DFT results

| formula | space group | system | method | remark | result |
|---|---|---|---|---|---|
| A-type lanthanum sesquioxide | - | H-Ge pair (H_i–Ge_La), charge +2, C1 symmetry, local vibrational mode: the 2nd highest of 3 found about its light atoms, a bend or wag of H across its bond to O | HSE06 at r2SCAN's lattice | - | mode frequency (harmonic) 877 1/cm |
| Zn at the Σ3(111)[1-10] coherent twin boundary in fcc Ir | - | substituting for Ir, 5.21 solute atoms per nm² | PBEsol + Landauer transport | the same calculation in r2SCAN missed its lab check on pure metals' clean boundaries; may not be converged | solute-induced increase in specific grain boundary resistance 0.491 fΩ m²; specific resistance (resistance × area) 0.587 fΩ m²; mean electron reflectivity 53.0 %; Landauer conductance per unit area 0.9020 ×10¹⁵ S/m² |
| SiCl2N(CH3)2 adsorbed on Si-terminated HfSi(210) (axes b < c < a) | - | - | optB88-vdW//rev-vdW-DF2 | the same calculation in rev-vdW-DF2 missed its lab check; some starts fell apart, so it may be short-lived | formation energy referenced to gas-phase CH4, NH3, SiH4, HCl and H2 -2.39 eV |
| substitutional Cu on the Ni sublattice at the NiAl(110)/N-terminated wurtzite AlN(000-1) coincidence interface | - | one solute atom per 0.93 nm², matched at 8:11 surface cells, rotated by 12.4°, AlN strained by 3.7% and -2.7% | r2SCAN | this method missed its lab check; an idealized interface, with no sites tried inside the AlN; the conductor would break within itself first | Δ(2γ_int) per solute atom in the Rice-Wang model, solute on the NiAl fracture surface (negative = embrittling) -0.08 eV; ΔW_sep (solute on the NiAl fracture surface) -0.01 J/m² |
| the aqueous cleavage of the In-N bond of InF2(H2O)-NHIn(OH)2(H2O) (a cluster model of InN) by H2O2 (keeping its O-O bond) | - | 3 further explicit waters, etchant at 1 mol/L, a path on which the metal first binds the new group | PBE0-D3(BJ)/SMD//B3LYP-D4 | this method missed its lab check; includes the metal's uptake of water; the metal may hold too few waters; forms with a further bridge, which can be much lower, were left out | Gibbs free energy of association of the separated reactants into the reactant complex at 25 °C -38.3 kJ mol⁻¹; Gibbs free energy of the first transition state (In-O bond formation) relative to the separated reactants at 25 °C -15.5 kJ mol⁻¹; Gibbs free energy of the intermediate (bond intact, new non-water ligand on the metal) relative to the separated reactants at 25 °C -34.8 kJ mol⁻¹; free energy at 25 °C of the transition state TS2 for In–N cleavage with 2-fold H transfer relative to the reactants at infinite separation 26.8 kJ mol⁻¹; ΔG(separated reactants → product complex) at 25 °C -45.4 kJ mol⁻¹ |
| B4 zinc monoxide | - | vacancy-In pair (Va_O–In_Zn), net spin 0 μB at charge +3 and 1 μB at charge +2, in a metastable form at charge +2 | DD-r2SCAN | one charge is never the lowest (negative U); the pair isn't bound at some charges; one vibration describes it poorly; from an extrapolated curve; such values missed their lab check | S (q = +2, from the q = +3 geometry) 79 |
| β-Ga2O3 | C2/m | Au on Ga's site, on the Ga site with 6 O neighbours at a mean 2.00 Å, net spin 0 μB at charge 0 and 1 μB at charge -1 | HSE06 | - | transition level ε(−1/0) measured from the VBM 3.22 eV; transition level ε(−1/0) measured down from the CBM 0.99 eV |
| free-standing (011) slab of nonpolar orthorhombic (Pbcn) ZrO2 with 12 cation layers | - | indexed on a 5.0 × 5.6 × 5.2 Å cell, bare | one-shot HSE06 on r2SCAN+rVV10 orbitals and geometries | not checked against measurements; the Pbcn crystal isn't quite a minimum; it may have no barrier to the lower form; only metastable; the k-mesh can miss a band edge | E_vac − E_CBM averaged over both faces 1.59 eV |
| a-In–Ga–Zn–O with cation ratio In:Ga:Zn = 1:3:6 | - | O atom (neighbours Zn at 1.95 Å (which has 4 O), In at 2.11 Å (6 O), In at 2.13 Å (5 O)), defect-free, quenched sample 7 | r2SCAN | not checked against measurements; a learned potential made the glass | ΔEB(O 1s, initial state) with respect to the pristine-film O average -0.92 eV |
| hexagonal zirconium boride | P6/mmm | F bound to the Zr vacancy, F next to 1 B, including the vacancy's formation, F taken from F2 gas, removed Zr referred to the pure element | r2SCAN | not checked against measurements | solution energy without ZPE correction 4.79 eV; E_sol (with ZPE) 4.83 eV |
| gas-phase dissociation YCp2H⁺ (rearranged) → YCp2⁺ + H | - | - | ωB97M-V//ωB97X-D3(BJ) | not checked against measurements | D(0 K) 0.89 eV |
| a-In–Ga–Zn–O with cation ratio In:Ga:Zn = 3:2:1 | - | O atom (bonded to 1 In and 2 Ga; to 3 In and 1 Ga without the defect; 3.45 Å from the defect) at an O vacancy holding two H (charge 0; as two H on metals; the missing O was bonded to 2 In and 2 Ga; nearest metals Ga at 1.6 Å, Ga at 1.9 Å, In at 2.9 Å, In at 3.4 Å and In at 3.5 Å) | r2SCAN | not checked against measurements; a learned potential made the glass; includes a lasting rearrangement of the glass; with the core hole its sign may differ | ΔEB(O 1s, initial state) with respect to the pristine-film O average 0.01 eV; defect-induced initial-state shift in the O 1s binding energy of the same atom 0.21 eV |
| SiO2 (amorphous, surface OH: 4.1 nm⁻²) | - | band of the antisymmetric C-H stretch of CH3 bonded to N (the lower in wavenumber of 2 such; 2 modes per cell) at the reacting site before the step (O)2Hf(NEtMe)2* + H2O → (O)2Hf(NEtMe)(OH)* + HNEtMe (earlier: Hf(NEtMe)4 binds at O-H and loses NEtMe as HNEtMe, then the grafted group loses NEtMe as HNEtMe to another O-H), 1.5 nm² cell | rev-vdW-DF2 | one small patch, and a learned potential made the glass | mean internuclear distance r of the bonds taking part in the stretch 1.109 angstrom |
| monoclinic ScAl7N8 | Cm | Ir substituting for Sc (Ir_Sc), an ordered alloy | HSE06 | spin-orbit coupling matters here, and is left out; less sure for a partly filled d or f shell; a charge may not be stable; the host's gap may be too narrow | transition level ε(−3/−2) measured from the VBM 5.11 eV; transition level ε(−3/−2) measured down from the CBM 0.24 eV; transition level ε(−4/−3) measured from the VBM 5.29 eV; transition level ε(−4/−3) measured down from the CBM 0.05 eV |
| germanium-I | - | N-Ga pair (N_Ge–Ga_Ge), at the measured lattice, charge -1, spin 1/2, about C3v symmetry, nucleus: Ge with 1 N at 2.08 Å and 3 Ge at 2.50 Å, with the most spin, mean of 3 alike | r2SCAN on HSE06 geometries | the cell is far too small for this state; sensitive to the k-mesh | Voronoi spin population of the atom 0.072 electrons |
| hexagonal Ti2AlC | P6_3/mmc | vacancy-mediated migration of Na, on Al's site, paired with a vacancy of Al | optB86b-vdW on r2SCAN geometries | not checked against measurements; a structure wasn't relaxed in its final electronic state | Eb(solute–vacancy), with Eb > 0 for attraction 0.05 eV |